Simulation summary

Compound, Symmetry, Method, E_form [eV/atom]
MnCo2GaC, P4/mmm, r2SCAN, -0.02
trigonal F₉FeGa₂, P3̄m1, r²SCAN+U, -2.80